Simulation summary

Within HSE06//r2SCAN+rVV10, the removal of one surface atom as SiBr(g) on 4H-SiC(0001) (top Si atoms each bonded to one H) after replacing 6.1 H/nm² with Br (A = 0.98 nm² per surface cell) (remark: not checked against measurements; an upper bound; on the hexagonally stacked one of this polytype's two terraces) is found to have a removal energy (at the easiest site found, with any ligands taken from the surface) of 8.64 eV.